First-principles data

According to MS2, Pt7Mg in Fm-3m (remark: doubtful) has a density of electronic states g(E) within roughly 0.2 eV on either side of the Fermi level of 1.014 states/eV per atom.

At the r²SCAN level, InAl3N3As in R3m shows a calculated E_gap of 0.00 eV.

At the HSE level, K2HgSnSSe3 in Cm shows a calculated smallest valence-to-conduction band gap at the same k-point of 1.685 eV.

At the GGA-PBEsol level, silver dithionate (AgSO3) in P21/m shows a bulk modulus B0 of 51 GPa.

According to GGA-PBEsol, Sc2TiNbO7 in Cm has a density of electronic states g(E) within roughly 0.4 eV on either side of the Fermi level of 0.334 states/eV per atom, a modulus of rigidity (Hill average) of 46.08 GPa, an E_VRH of 123.6 GPa, a Hill-averaged Poisson ratio of 0.341, a longitudinal acoustic velocity (polycrystalline average) of 7.009 km/s and a transverse acoustic velocity vT in polycrystalline form of 3.442 km/s.

At the r2SCAN+D4 level, ordered Mg0.25Zn0.75S0.75Te0.25 in P3m1 (cell parameters taken from CdZn3S3Te) shows a calculated E_gap of 0.51 eV.

According to SevenNet-0 (machine-learned potential), ordered NaGaS0.5Se1.5 in C2 has a lowest Γ-point phonon frequency excluding acoustic modes (imaginary reported as negative) of 46.29 cm^-1.

According to PET-OMat-S (machine-learned potential), the calcium indium lead bromide CaIn2PbBr6 in R3 has a formation energy from the elements of -1.29 eV/atom.